DFT results

We ran RPBE on F transport along the coincidence interface of W(110) with TiN(111), N-terminated (domain-matched at 14:13 surface unit cells, 0.8° twist, TiN carrying strains of 0.8% and -2.2%) (remark: the same calculation in r2SCAN missed its lab check; an idealized interface; metastable, as the host can rebuild around the defect) and found that its energy of the interstitial F above the most stable state of F there is 1.51 eV.